Ca2Mg2CuSe5 [Imm2, orthorhombic]; DFT-PBEsol; density of states within about 0.4 eV of the Fermi energy 0.392 states/eV per atom
Ta3W [P4/mmm, tetragonal], Va_Ta^0 center (next to 4 Ta and 4 W), supercell size: 32 atoms; r²SCAN+SOC (remark: doubtful: the average over energy may be far from the value at the Fermi level itself, and can even change the other way); density of states within about 0.4 eV of the Fermi energy 0.985 states/eV per atom
TiVO4 [I41md, tetragonal]; WC; density of states within about 0.4 eV of the Fermi energy 0.313 states/eV per atom; spin polarization ratio near the Fermi energy 91.36 %; highest spin magnetic moment among all atomic sites 0.938 μB
Ta2Pd9Au [P4/mmm, tetragonal], Au_Ta^0 center, supercell size: 24 atoms; DFT-PBEsol; density of states within about 0.4 eV of the Fermi energy 0.662 states/eV per atom
CaMgYZn [F-43m, cubic], Cu_Zn center, site fraction 1/8; DFT-r2SCAN; density of states within about 0.4 eV of the Fermi energy 0.667 states/eV per atom
Zr2B [R3m], neutral Zr vacancy (site 2 of 4), 24-atom cell; DFT-HSE06; density of states within about 0.4 eV of the Fermi energy 0.604 states/eV per atom
Ta3WS7Se [Cm, monoclinic]; HISS; density of states within about 0.4 eV of the Fermi energy 0.416 states/eV per atom
Ti2InN [R3m, rhombohedral], C_N center, site fraction 1/7; DFT-PBEsol (remark: doubtful: the average over energy may be far from the value at the Fermi level itself, and can even change the other way); density of states within about 0.4 eV of the Fermi energy 0.519 states/eV per atom
Li5IrO4 [C2/m, monoclinic], Va_Li^0 center (site 2 of 3), supercell size: 30 atoms; DFT-r2SCAN; density of states within about 0.4 eV of the Fermi energy 0.159 states/eV per atom; spin polarization ratio near the Fermi energy -94.75 %; net spin magnetisation per cell 7 μB; highest spin magnetic moment among all atomic sites 1.538 μB
Pt5PdCu6 [P2/m]; HSE12s; density of states within about 0.4 eV of the Fermi energy 0.405 states/eV per atom
PdPt3Ge2 [Pmc21, orthorhombic], Pd_Ge^0 center (next to 4 Pd and 5 Pt), supercell size: 24 atoms; DFT-PBEsol; density of states within about 0.4 eV of the Fermi energy 0.433 states/eV per atom
Ta12RhAuSb2 [Pmm2, orthorhombic]; LAK; density of states within about 0.4 eV of the Fermi energy 0.703 states/eV per atom